Compound	Symmetry	System	Method	Remark	Result
hexagonal NbWCo6	P-6m2	-	PBE	-	density of electronic states g(E) within roughly 0.2 eV on either side of the Fermi level 0.950 states/eV per atom
tetragonal HfZrN2	P4/mmm	P = 9 GPa	PBEsol	without LO-TO splitting	ω_max(Γ) 556 cm-1
Y5Si3B	P63/mcm	-	r2SCAN	-	average volume per atom 22 Å³/atom
Sc4InB2N7	Cm	+1% biaxial strain in the (001) plane, other dimensions held	PBE	-	effective mass of electrons 0.67 m0
SrCaGaSbO6	I-4	-	HSE06@PBE	-	theoretical VBM–CBM gap 3.5 eV
orthorhombic Ti2WAl5	Pmm2	-	PBE	doubtful: it includes the strain energy of another functional's geometry	E_f -0.3 eV atom⁻¹
monoclinic ZrO2	P2_1/c	-	PBE	doubtful	directionally averaged hole effective mass (harmonic mean) 2.651 m0
cubic NdTe	Fm-3m	-	HSE06	-	theoretical VBM–CBM gap 0.0 eV